DFT results

DFT-r2SCAN gives a neutral Ti vacancy in HfZr2TiSi4 (Pm) (32-atom cell) a DOS within ~0.4 eV of EF of 0.377 states/eV per atom.

DFT-r2SCAN predicts that the neutral Cu interstitial in barium ferroniobate (Ba2FeNbO6) (P4/mmm) (periodic cell with 30 atoms) (remark: not the ground state) has a DOS within ~0.4 eV of EF of 0.171 states/eV per atom, a spin polarisation near the Fermi level of -55.96 %, a total spin magnetic moment of the cell of 13.61 μ_B and a largest on-site spin moment of 3.683 μ_B.

DFT-PBEsol gives Cd replacing Al (site 1 of 6) in Ta2NbWAl12 (Pmmm) (1 in every 24 substituted) a DOS within ~0.4 eV of EF of 0.199 states/eV per atom.

DFT-PBEsol gives a neutral O vacancy in RuO2 (Pa-3) (24-atom cell) a DOS within ~0.4 eV of EF of 0.591 states/eV per atom.

DFT-PBE predicts that SnGeSi (P3m1) has a DOS within ~0.4 eV of EF of 0.074 states/eV per atom.

DFT-PBEsol predicts that Hf replacing Ta in Ta2WRu (P4/mmm) (1 in every 16 substituted) has a DOS within ~0.4 eV of EF of 0.527 states/eV per atom.

DFT (LDA) gives VSe2 (P-3m1) (under +1.5% of biaxial strain in the (0001) plane) a DOS within ~0.4 eV of EF of 0.679 states/eV per atom and a largest on-site spin moment of 0.521 μ_B.

DFT-PBEsol gives N replacing O in Ga2CO (R3m) (1 in every 7 substituted) a DOS within ~0.4 eV of EF of 0.118 states/eV per atom.

DFT-PBE gives ordered Al0.5In0.5 (R-3m) (remark: doubtful: the k-mesh, or the interpolation on it, may be too coarse) a DOS within ~0.4 eV of EF of 0.346 states/eV per atom.

DFT-PBEsol predicts that W substituting for Nb in Nb (Im-3m) (1 in 32) has a DOS within ~0.4 eV of EF of 1.363 states/eV per atom.

DFT-r2SCAN gives Zr replacing Sc in scandium monotelluride (ScTe) (P63/mmc) (doped with 6.25% zirconium) a DOS within ~0.4 eV of EF of 0.664 states/eV per atom.

DFT-PBEsol predicts that B replacing N (next to 6 Ti) in Ti3CrN4 (P4/mmm) (1 in every 16 substituted) has a DOS within ~0.4 eV of EF of 0.426 states/eV per atom, a spin polarisation near the Fermi level of 10.86 %, a total spin magnetic moment of the cell of 8.614 μ_B and a largest on-site spin moment of 1.903 μ_B.

DFT-PBE predicts that a neutral N vacancy (next to 4 Ga and 2 Ti) in TiGa3N4 (Pm-3m) (32-atom cell) has a DOS within ~0.4 eV of EF of 0.281 states/eV per atom.

DFT (LDA) predicts that Li replacing Fe in a sheet of iron monosulfide (FeS) (doped with 5.56% lithium) has a DOS within ~0.4 eV of EF of 0.529 states/eV per atom.

PBE+D3(BJ) gives Hg replacing In (site 1 of 6) in In6PAs3Sb2 (P3m1) (doped with 4.17% mercury) a DOS within ~0.4 eV of EF of 0.474 states/eV per atom.

DFT (LDA) predicts that Cd replacing Sb in CuMnSb (I-4m2) (1 in every 8 substituted) has a DOS within ~0.4 eV of EF of 0.373 states/eV per atom, a spin polarisation near the Fermi level of -6.60 %, a total spin magnetic moment of the cell of 0.133 μ_B and a largest on-site spin moment of 4.204 μ_B.

TPSS gives PdAuPb4 (I422) a DOS within ~0.4 eV of EF of 0.453 states/eV per atom.

DFT-PBEsol gives a (010)-oriented MnP-type palladium monogermanide surface (Pnma) (5.3 Å thick film) a DOS within ~0.4 eV of EF of 0.437 states/eV per atom.

DFT-PBEsol predicts that S replacing As in CuPt-ordered GaAs0.5Sb0.5 (R3m) (1 in every 7 substituted) (remark: doubtful) has a DOS within ~0.4 eV of EF of 0.120 states/eV per atom.

DFT-PBE gives Au replacing Ir (site 1 of 2) in Ir3Co5 (Fmm2) (doped with 16.7% Au, biaxially strained by -3.6% in the (100) plane ({11-20} in parent hexagonal indices)) a DOS within ~0.4 eV of EF of 1.168 states/eV per atom, a spin polarisation near the Fermi level of -13.62 %, a total spin magnetic moment of the cell of 16.09 μ_B and a largest on-site spin moment of 1.707 μ_B.

DFT (LDA) predicts that O replacing N (site 1 of 3) in Hf2Nb2CN3 (Pm) (-0.75% biaxial strain in the (001) plane ({0001} of the parent hexagonal lattice), 16.7% O doping) has a DOS within ~0.4 eV of EF of 0.286 states/eV per atom.

DFT-PBEsol predicts that AgIr3 (Pm-3m) has a DOS within ~0.4 eV of EF of 1.429 states/eV per atom, a free-carrier plasma energy averaged over all directions of 6.444 eV, a direction-averaged resistivity scaling figure of merit (ρ0λ) of 4.962 10⁻¹⁶ Ω m² and a ΔH_mix from the Fm-3m end members Ir and Ag of 475.1 meV per atom.

rSCAN gives ZrNbC2 (R-3m) a DOS within ~0.4 eV of EF of 0.290 states/eV per atom.

DFT-PBEsol gives CrMnSb2 (Pnnm) a DOS within ~0.4 eV of EF of 0.634 states/eV per atom, a spin polarisation near the Fermi level of -9.67 % and a largest on-site spin moment of 2.886 μ_B.

DFT-PBEsol gives a neutral Fe-on-Si antisite in Heusler FeCo2Si (periodic cell with 32 atoms) a DOS within ~0.4 eV of EF of 0.783 states/eV per atom, a spin polarisation near the Fermi level of -46.17 % and a largest on-site spin moment of 2.639 μ_B.

DFT-PBEsol gives Ge replacing Al in Ni4AlAs3 (P-6m2) (1 in every 4 substituted) a DOS within ~0.4 eV of EF of 0.523 states/eV per atom.

DFT-PBEsol gives Li replacing Ag in AgSe (F-43m) (1 in every 16 substituted) a DOS within ~0.4 eV of EF of 0.845 states/eV per atom.

DFT-PBEsol predicts that Sn replacing Si in ditantalum silicide (Ta2Si) (I4/mcm) (doped with 25% tin) has a DOS within ~0.4 eV of EF of 0.596 states/eV per atom.

rev-vdW-DF2 gives Cl replacing S (next to 3 W) in TaWS2Se2 (P3m1) (1 in every 8 substituted) a DOS within ~0.4 eV of EF of 0.411 states/eV per atom.

DFT-PBE predicts that Si4GeC3 (P-43m) (remark: doubtful) has a DOS within ~0.4 eV of EF of 0.121 states/eV per atom.

DFT (LDA) predicts that B replacing N (site 1 of 2) in Hf4CN3 (Cmmm) (doped with 16.7% boron) has a DOS within ~0.4 eV of EF of 0.230 states/eV per atom.

DFT (LDA) gives PtPdSi2 (Pmc21) (under -2% of biaxial strain in the (001) plane (on the ordered crystal's own axes)) a DOS within ~0.4 eV of EF of 0.264 states/eV per atom.